compound & space group & theory & result \\
\hline
ZnGaON & Pmc21 & Boltzmann equation in r2SCAN & relative coherence contribution to the lattice thermal conductivity at room temperature (BTE, r2SCAN) 0.34 %; r2SCAN anisotropy ratio (max/min) of the lattice thermal conductivity κ$_{L}$ at room temperature 1.3; lattice thermal conductivity along the least conductive direction at room temperature (r2SCAN) 32.28 W/mK; mean relative phonon linewidth at room temperature (r2SCAN) 0.9 %; isotropic average of the lattice thermal conductivity tensor at room temperature (Boltzmann transport, r2SCAN meta-GGA) 38.24 W/mK \\
Bi1 La1 O1 Se2 & P4/nmm, #129 & Boltzmann equation in r2SCAN+rVV10 & relative coherence contribution to the lattice thermal conductivity at room temperature (BTE, r2SCAN) 7.41 %; ratio of maximum to minimum directional lattice thermal conductivity at room temperature from the Boltzmann transport equation with the r2SCAN functional 6.00; κ$_{lat}$ along the lowest-conductivity axis (T = 300 K, BTE, r²SCAN) 0.64 W/mK; average relative linewidth ⟨Γ/ω⟩ at room temperature from the r2SCAN phonon Boltzmann equation 3.73 %; isotropic average of the lattice thermal conductivity tensor at room temperature (Boltzmann transport, r2SCAN meta-GGA) 2.77 W/mK; direction-averaged lattice thermal conductivity κ$_{L}$ for 50 nm grains at room temperature from dispersion-corrected r2SCAN 2.2 W/mK \\